Crystal; Symmetry; System; Method; Result
Cd2Sn2SSe2Te; Pmm2; on the lattice of Sn2Pb2SSe2Te; r2SCAN meta-GGA; lowest optical phonon at the zone centre (negative if imaginary) -83.42 cm⁻¹
hexagonal LaIrZn; P-6m2, No. 187; +0.8% uniaxial deformation along [1-100]; rev-vdW-DF2; lowest optical phonon at the zone centre (negative if imaginary) 60.02 cm⁻¹
tetragonal MgAg2SnSe4; I-42m, No. 121; -0.5% (100) biaxial strain; HSEsol; lowest optical phonon at the zone centre (negative if imaginary) 37.66 cm⁻¹
orthorhombic Cu2SiS3; Imm2, No. 44; -; r2SCAN meta-GGA; lowest optical phonon at the zone centre (negative if imaginary) 73.28 cm⁻¹
cubic TaNiSi; F-43m, No. 216; pressurized to 5 GPa; DFT (PBEsol); "lowest optical phonon at the zone centre (negative if imaginary) 250.2 cm⁻¹; electron-phonon coupling constant λ 1.024; electrons' mean free path at 300 K 1.784 nm"
LuO3; Cmcm; +2% biaxial strain in the (001) plane, other dimensions held; r2SCAN meta-GGA; lowest optical phonon at the zone centre (negative if imaginary) -261.5 cm⁻¹
tetragonal CuGa3Bi2Se2; P-4m2, No. 115; -; r2SCAN meta-GGA; lowest optical phonon at the zone centre (negative if imaginary) 29.94 cm⁻¹
orthorhombic ordered YHf0.5Ti1.5Ir2; C222, No. 21; -; r2SCAN meta-GGA; lowest optical phonon at the zone centre (negative if imaginary) 68.49 cm⁻¹